Computed values

formula	space group	system	functional	remark	ω_max(Γ) [cm⁻¹]
ScBiS3	R3c	+0.8% uniaxial deformation along [1-100]	HSE	without LO-TO splitting	343